[r2SCAN] Hf2W2C3Si (P6_3/mmc, No. 194), P_C (next to 6 W), 16.7% P doping: electronic density of states near the Fermi level (within about 0.4 eV) = 0.362 states/eV per atom